ωB97M-V//r2SCAN+rVV10 predicts that the reaction Hf(CH3COO)* + F* + CH3COOH(g) → Hf(CH3COO)2* + HF(g) at a top Hf atom (originally bonded to 6 F; already out on the surface, 6.3 Å from its lattice site) on m-HfO$_{2}$($\bar{1}$11) fluorinated to 18.3 F per nm² (in a rebuilt form of the surface, 1.31 nm² cell) (remark: not checked against measurements; the surface has many rebuilt forms, and lower ones may exist; the surface is metastable, as it has a lower form) has a reaction energy of the ligand's uptake of -0.61 eV.